a-InGaZnO4 (cooling rate 270 K/ps), In atom (bonded to 6 O; 2.59 Å from the defect) at interstitial H (charge -1; as a hydroxyl; nearest metals Ga at 2.4 Å, In at 2.6 Å, In at 2.6 Å, Zn at 3.0 Å and Ga at 3.2 Å) by LAK on r2SCAN geometries (remark: such values missed their lab check, which had only other elements; a learned potential made the glass; it may ionize in a larger cell; metals trap two of the electrons, and in HSE06 such forms are almost never as stable as charge +1; includes a lasting rearrangement of the glass) -> ¹¹⁵In quadrupole coupling C_Q (eQV_zz/h) -186 MHz